amorphous InGaZnO4 quenched at 270 K/ps, O atom (bonded to 2 Ga and 1 Zn; 3.55 Å from the defect) at interstitial H (charge -1; as H on metal; nearest metals Zn at 1.6 Å, In at 1.9 Å, Zn at 2.9 Å, In at 3.1 Å and Ga at 3.2 Å); LAK on r2SCAN geometries (remark: such values missed their lab check; a learned potential made the glass; usually not the lowest form at this charge; the sign means little, as η is near 1); C_Q(¹⁷O): -3.46 MHz